- WNF (P3): r2SCAN formation energy -1.42 eV atom⁻¹
- Ni2ScNbO6 (P21/c): r2SCAN+U formation energy -2.53 eV atom⁻¹
- MgPdBi2 (P3m1): r2SCAN+rVV10 formation energy -0.18 eV atom⁻¹
- FeCoCu2Be3 (Cmcm): r2SCAN formation energy -0.09 eV atom⁻¹
- Cu4Si3 (R-3m): r2SCAN formation energy 0.09 eV atom⁻¹
- ZnIn2GeN4 (Pna21): r2SCAN formation energy -0.18 eV atom⁻¹
- Mg3Ru2In5 (Cmcm): r2SCAN formation energy -0.19 eV atom⁻¹
- ScIrS3 (Pnma): r2SCAN+rVV10 formation energy -1.23 eV atom⁻¹
- Gd2PdAuSe5 (P21/m): r2SCAN+rVV10 formation energy -1.24 eV atom⁻¹
- CuCoF3 (Pmma): r2SCAN+U formation energy -1.81 eV atom⁻¹
- CaNiN2 (Amm2): r2SCAN formation energy -0.36 eV atom⁻¹
- CoMnO4 (I41md): r2SCAN formation energy -1.53 eV atom⁻¹
- In2MoO6 (C2/c): r2SCAN formation energy -1.92 eV atom⁻¹
- Ni11Ir (P-3m1): r2SCAN formation energy 0.01 eV atom⁻¹
- Zr2Mn3Au (P63/mmc): r2SCAN formation energy -0.31 eV atom⁻¹
- BaTaCu2As3 (C2): r2SCAN formation energy -0.62 eV atom⁻¹